Calculations on Rb3VO2S2 (Fmm2) with r2SCAN+rVV10 yield a mass density of 3.21 g/cm^3, a formation energy ΔEcp relative to the most competing phases of 35 meV/atom and an E_coh of 4.30 eV per atom.